Compound	Symmetry	System	Method	Remark	Result
gaseous Zn(vinyl)2	-	name: divinylzinc	ωB97M-V//ωB97X-D3(BJ)	not checked against measurements; the ion is at best metastable	adiabatic electron affinity (EA_a) -0.35 eV; anion vertical detachment energy 0.42 eV
the gas-phase dissociative electron attachment e⁻ + SiHClBr → SiHBr + Cl⁻	-	-	r2SCAN-D4//ωB97X-D3(BJ)	not checked against measurements	0 K thermochemical threshold energy 0.08 eV
SiGe (F-43m) with Al on 3.12% of the Ge sites (7.3×10²⁰ cm⁻³)	-	ordered alloy, periodic array of neutral dopants, at the undoped r2SCAN lattice, no spin-orbit coupling	r2SCAN	not checked against measurements	valence band maximum relative to the Fermi level in the undoped crystal with the same hole density and a uniform neutralising background 0.295 eV
a-TiO$_{2}$ with a surface OH coverage of 4.1 per nm²	-	tetrakis(dimethylamido)hafnium adsorbed on a full inhibitor layer of bis(dimethylamino)dimethylsilane (bound by SiMe2(NMe2)2 + H* → SiC4H12N* + C2H7N; 2.0 per nm²), less one molecule per cell,, 1.46 nm² cell	r2SCAN+rVV10	not checked against measurements; one patch of a glass that a learned potential made	molecular E$_{ads}$, negative for exothermic adsorption -2.03 eV
Mo_4 on Si(111) terminated with 1 ML CH$_{3}$, counted as one CH$_{3}$ per top Si atom	-	unreacted with the surface	PBEsol	the same calculation in r2SCAN+rVV10 missed its lab check; may include a change of the surface itself; rests on an intact structure that is metastable against reacting with the surface	energy of the heaped or upright form less the flat-lying form -0.37 eV
few-layer WS$_{2}$ (N = 3) with an AbA-BcB-CaC stacking pattern	-	sites lettered from the bottom, anions in capitals	r2SCAN+rVV10	-	lattice constant (fixed at the monolayer value) 3.173 Å; electrostatic potential jump from the vacuum below to the vacuum above -107.9 mV; out-of-plane 2D polarization (positive upward) -0.955 pC/m
gas-phase dissociation ClNO2⁻ (much stretched) → NO2⁻ + Cl	-	-	ωB97M-V//ωB97X-D3(BJ)	not checked against measurements	ΔE$_{diss}$(0 K) 1.74 eV
gaseous Ca(NMe2)2	-	-	PBE0-D3(BJ)	-	permanent electric dipole moment 3.46 D; E$_{HOMO}$ -4.85 eV; calculated HOMO-LUMO separation 3.45 eV; ZPVE 417.5 kJ/mol; entropy at 298 K and standard pressure 429 J/(mol K); harmonic frequency of the mode with the highest IR intensity 2914 1/cm
amorphous InGaZnO4 of low density (5.53 g/cm³)	-	Ga atom (neighbours O at 1.84, 1.87 and 1.87 Å; H at 1.56 Å; nearest metal Zn at 3.14 Å; 1.56 Å from the defect) at an O vacancy holding one H (charge -1; as H on metal; the missing O was bonded to 1 In and 2 Ga; nearest metals Ga at 1.6 Å, In at 2.3 Å, Ga at 2.6 Å, Zn at 3.5 Å and Ga at 3.5 Å)	LAK ΔSCF on r2SCAN geometries	not checked against measurements; a learned potential made the glass; metals trap two of the electrons, and in HSE06 such forms are almost never as stable as charge +1; includes a lasting rearrangement of the glass; without the cell's charged background, about 0.2 eV higher per unit of positive charge	E$_{B}$(Ga 2p) − ⟨E$_{B}$(Ga 2p, defect-free film)⟩ 0.08 eV
Al3Hf	I4/mmm	Al vacancy, D022 structure	r2SCAN	not checked against measurements	migration volume along c 4.2 Å³; harmonic TST attempt frequency (Vineyard) for hops along c 8.2 THz; absolute value of the imaginary vibrational frequency at the transition state for the jump along the c axis 4.3 THz
slab model of the monoclinic HfO$_{2}$ (010) surface (P21/c, free-standing, 6 cation layers)	-	with 1 H2O taken up on each face per 26 Å² cell	r2SCAN+rVV10	not checked against measurements	in-plane surface stress τ in the direction of the 5.09 Å cell vector (positive in tension) 0.22 N/m; surface stress ⊥ 5.09 Å cell edge (+ tensile, − compressive) 1.54 N/m; magnitude of the surface stress f$_{xy}$ (x along the 5.09 Å cell edge) 1.50 N/m
hydroxylated α-Al2O3(0001), with 15.3 bridging OH per nm²	-	band of the O-H stretch of hydrogen-bonded OH bonded to two Al (the higher in wavenumber of 2 such; one mode per cell) at the reacting site after the step O-H* + Hf(OMe)4 → O-Hf(OMe)3* + MeOH, 1.4 nm² cell	rev-vdW-DF2	such values missed their lab check in r2SCAN+rVV10; the product may have lower forms	harmonic frequency ω 3300 1/cm
gas-phase reaction W((CH3)3CN)2(N(CH3)2)2 → W((CH3)3CN)2(CH3NCH2) + HN(CH3)2	-	-	PBE0-D3(BJ)	-	size of the transition state's single imaginary frequency 1518 1/cm; C-H bond length in the transition state (breaking bond) 1.493 Å; W-N bond length in the transition state (breaking bond) 2.12 Å; nitrogen-hydrogen distance in the activated complex (bond being formed) 1.32 Å
bare Cu(111)	-	reaction triazole → C2H2N3* + H* (by C-H scission; triazole = 1,2,4-triazole), 0.88 nm² cell	r2SCAN+rVV10	this method missed its lab check on barriers	activation barrier from the adsorbed state 1.10 eV; E$_{TS}$ relative to the separated reactants 0.15 eV
thermal ALD of Ru on Ru(0001) using Ru(dmbd)(CO)$_{3}$ and H$_{2}$	-	doses: 10 Pa for 2 s then 100 Pa for 10 s, with 5 s purges, dmbd: 2,3-dimethylbutadiene	a mean-field microkinetic model on RPBE//rev-vdW-DF2 (worse than guessing on published processes)	this model missed its lab check; the model has no sink for the precursor's carbon, so any that stays limits growth; self-limited growth, with solid C favoured	net Ru loading per cycle at T = 300 °C 0.37 atoms/nm²; net Ru loading per cycle at T = 400 °C 0.23 atoms/nm²
GaN	-	Au substituting for Ga	HSE06	-	d$_{min}$(Au–N), q = +1 2.11 Å; distance of the Au atom from the lattice site, charge +1 0.02 Å; d$_{min}$(Au–N), q = 0 2.10 Å; distance of the Au atom from the lattice site, charge 0 0.21 Å; d$_{min}$(Au–N), q = -1 2.08 Å; distance of the Au atom from the lattice site, charge -1 0.33 Å